At the RPBE on r2SCAN geometries level, the recoil ejection of Ge from the surface of bare Ge(111), with adatoms and rest atoms (2×2) (kick along the outward normal to the Ge atom, which has 3 Ge-Ge bonds to the surface and lies 0.73 Å below the highest atom, 1.66 nm² cell at 0 K) (remark: the same calculation in r2SCAN missed its lab check on differences between elements' cohesive energies) shows a frozen-atom removal energy (to take neutral Ge far away with every atom frozen) of 4.43 eV.

At the scalar-relativistic r2SCAN level, a free pair of neutral iron and barium atoms (lowest electronic state found, classical scattering by the repulsive part of the potential, by centre-of-mass energy) (remark: not checked against measurements) shows a momentum-transfer cross section (at 100 eV) of 4.14 Å², a momentum-transfer cross section (at 300 eV) of 2.70 Å², a momentum-transfer cross section (at 1000 eV) of 1.52 Å² and a momentum-transfer cross section (at 3000 eV) of 0.804 Å².

According to r2SCAN+rVV10, a 3-atom Pt cluster on Pt(111) (lowest heaped or upright form) (remark: the program warned about an electronic state) has a shortest Pt-Pt distance within the cluster of 2.46 Å, a shortest distance to a surface Pt atom of 2.55 Å, a net Bader charge on the cluster of -0.03 e, a net Hirshfeld spin moment on the cluster of 0.8 μB and an adhesion energy against the free cluster frozen in this shape (positive if bound) of 6.98 eV.

According to r2SCAN meta-GGA, an O atom (bonded to 3 In and 1 Zn at 2.07 to 2.30 Å) in a-InGaZnO (In:Ga:Zn = 10:1:1) (defect-free, quenched sample 3) (remark: such values missed their lab check; a learned potential made the glass) has a quadrupole coupling C_Q of ¹⁷O of 4.00 MHz and a field-gradient asymmetry η of 0.55.

According to HSE06 hybrid DFT, Pb-site Cd in antiferroelectric PbZrO3 (on the 4h site with 8 O neighbours at a mean 2.73 Å) has a highest stable charge of 2 e and a lowest stable charge of -2 e.

At the r2SCAN+rVV10 level, an inhibitor layer of butyl(dimethylamino)dimethylsilane (bound by SiMe2(nBu)(NMe2) → SiC8H20N* + ½ H2) on Mo (110), bare (1.54 nm² cell) (remark: this method missed its lab check on layers' densities and losses) shows a saturation coverage (until sites run out or further molecules gain over 1.3 eV less than the first) of 2.0 molecules per nm².

At the harmonic transition-state theory on RPBE//rev-vdW-DF2 level, cyclo[CCCHCHCH](ad) → CHCHCHCC(ad) on PtSi(011) (Si-terminated, axes b < a < c) (remark: the surface itself rearranges) shows a log10 of the backward rate constant in s⁻¹ (300 °C) of -0.6.

According to r2SCAN ΔSCF on r2SCAN+rVV10 geometries, a C atom (in C2F3O2; bonded to 3 F and C) of the adsorbed product of the step OH* + CF3COOH → O2CCF3* + H2O on (111) facet of MgO, hydroxylated to 13.1 bridging OH per nm² (coverage 1.09 per nm²) (remark: not checked against measurements; the product may have lower forms; less sure, as electrons probably drifted into a level that the hole pulls down) has a core-level C 1s binding-energy shift (relative to C bonded to 3 F and C in gaseous CF3COOH) of -3.16 eV and a final-state (screening) part of the C 1s shift (relative to C bonded to 3 F and C in gaseous CF3COOH) of -1.19 eV.

According to HISS, amorphous indium zinc oxide (1:5 In:Zn) with one O replaced by N (at an O site originally bonded to Zn at 2.02 Å, Zn at 2.04 Å, Zn at 2.05 Å, In at 2.30 Å) (remark: a learned potential made the glass; not checked against measurements, and a related check on crystals missed; a single hole may be bound too weakly; one site in one model) has a transition level below conduction band (+1/0) of 0.74 eV, a transition level below conduction band (0/-1) of 1.15 eV, a transition level above valence band (+1/0) of 2.13 eV and a transition level above valence band (0/-1) of 1.72 eV.

At the transition-state theory on r2SCAN on r2SCAN+rVV10 geometries level, one HCl molecule in amorphous SiCN:H dielectric whose H atomic fraction is 21% (represented by Si46N32C26H28) (remark: not checked against measurements; the glass is a bond-switching model; for the intact gas, which may also react with the glass; may be too low, as a cell with no path isn't counted; uncertain by an order of magnitude or more; a real film may be far more permeable) shows a log10 of the permeability in mol/(m s Pa) (dilute gas, 200 °C, median from one cell) of -27.7 and a log10 of the permeability in mol/(m s Pa) (dilute gas, 400 °C, median from one cell) of -24.0.

According to HSE06 ΔSCF, an O atom (bonded to 2 Si at 1.62 to 1.65 Å with an angle of 138°; 3.3 Å from the defect's centre; 0.7 Å into the amorphous SiO2 from the Si/SiO2 interface at the channel's upper face) at a Si dangling bond (backed by three Si, a centre of the Pb family) (charge +1; 1.1 Å into the Si from the Si/SiO2 interface at the channel's upper face) in a stack of HfO2/SiO2/(110) Si heterostructure (remark: atoms' shifts narrowly missed their lab check; one small model of the interface) has a core-level O 1s binding-energy shift (relative to the mean line inside the amorphous SiO2 on the channel's upper face without the defect) of -0.05 eV.

According to r2SCAN-D4/SMD//B3LYP-D4, the wet-etch step in which H3PO4(aq) cleaves the Ga-O bond of Ga(OH)2(H2O)-OSn(OH)3 (a cluster standing in for IGZO, ITO or another oxide of In, Ga, Zn or Sn) (3 further explicit waters, etchant at 1 mol/L, a path on which the metal first binds the new group) (remark: this method missed its lab check; rough, as its top isn't a saddle; the metal has fewer neighbors than in many solids, so may react far more easily than its film; the metal may hold too few waters; ωB97M-V's barriers on metals are below measured ones; forms with a further bridge, which can be much lower, were left out) has a Gibbs energy barrier at 25 °C (largest rise from the reactants or any minimum reached first) of 40.7 kJ/mol and a log10 of the Eyring rate per bond in s⁻¹ (25 °C, 1 mol/L of etchant) of 5.7.